Calculated properties

According to r2SCAN meta-GGA, triclinic Ce<sub>2</sub>AuP<sub>2</sub>O (P-1) (at 300 K) has a phononic part of the thermal conductivity of 2.9 W m⁻¹ K⁻¹, a κ<sub>lat</sub> without phonon-isotope scattering of 2.9 W m⁻¹ K⁻¹, a κ<sub>lat</sub> (grain size 100 nm) of 1.8 W m⁻¹ K⁻¹, a lattice thermal diffusivity (D<sub>lat</sub>) of 1.5 mm²/s, a constant-volume heat capacity of 1.86 MJ/(m³ K) and a heat-capacity-weighted anharmonic linewidth (% of frequency) of 2.0. At the r2SCAN meta-GGA level, monoclinic Cu<sub>3</sub>TaTeSe<sub>2</sub>S (Cm) (at 300 K) shows a κ<sub>ph</sub> ∥ a of 4.4 W m⁻¹ K⁻¹, a b-direction phonon thermal conductivity k<sub>ph</sub> of 4.5 W m⁻¹ K⁻¹ and a lattice thermal conductivity along the c axis of 4.3 W m⁻¹ K⁻¹. According to r²SCAN+U, CeH2CP2O6 (C2/m) (at 300 K) has a κ<sub>ph</sub> ∥ a of 3.5 W m⁻¹ K⁻¹, a b-direction phonon thermal conductivity k<sub>ph</sub> of 4.7 W m⁻¹ K⁻¹ and a lattice thermal conductivity along the c axis of 4.6 W m⁻¹ K⁻¹. According to r2SCAN meta-GGA, α-OsP<sub>4</sub> (at 600 K) has a κ<sub>ph</sub> ∥ a of 8.7 W m⁻¹ K⁻¹, a b-direction phonon thermal conductivity k<sub>ph</sub> of 8.9 W m⁻¹ K⁻¹ and a lattice thermal conductivity along the c axis of 11 W m⁻¹ K⁻¹.